DFT results

1. substitutional carbon (C_O) near the interface in an amorphous HfO₂-on-In₃GaZn₂O₈ stack, both layers amorphous, 6.4 Å from interface 2 on the amorphous In₃GaZn₂O₈ side: TASK (remark: one site in one model; one charge is only metastable; includes a wider rearrangement of the stack; the same calculation in HSE06 missed its lab check) (+6/+5) charge transition level above the a-In₃GaZn₂O₈ VBM 3.07 eV